First-principles data

r²SCAN predicts that the neutral point defect Co_Ir in Co6 Ir1 Ti1 (space group P4/mmm) (32-atom cell) (remark: doubtful) has a mean outward shift of the defect site's first shell of neighbours of -0.043 Å and a largest shift of a host atom of 0.045 Å. HSE06 gives the (100) Cd4 Hg1 S4 Te1 surface (space group Imm2) (4.2 Å film) a surface energy of 0.2 J/m². PBEsol predicts that the point defect Cu_Mg in Ga1 Mg2 N4 P1 (space group Pmn21) (25% Cu) has a calculated widest gap near the Fermi level of 1.842 eV and a calculated gap between filled and empty levels of 0.000 eV. PBEsol predicts that the point defect Ca_Ni in hexagonal perovskite barium nickel trioxide (1 in 6) has a net spin moment of the cell of 1.973 μB and a largest spin moment on one atom of 0.240 μB. MEAM (force field) gives Mn2Fe5Co (space group I4mm) a volume of 12 Å³ per atom. r²SCAN predicts that α-yttrium has a lattice constant a of 3.684 Å and a lattice constant c of 5.688 Å. Measurements on it find a = 3.65, c = 5.741 Å (hcp, 298 K). r²SCAN predicts that the point defect Ba_K (18-fold site) in K2 O2 Pd1 (space group Cmc21) (1 in 12) has a calculated widest gap near the Fermi level of 1.189 eV and a calculated gap between filled and empty levels of 0.102 eV. BEEF-vdW gives the point defect Pt_Ni (5-fold site) in Ge3 Ni2 Sc1 (space group Fmmm) (1 in 8) (remark: doubtful: it includes the strain energy of another functional's geometry) a substitution energy of 0.0 eV.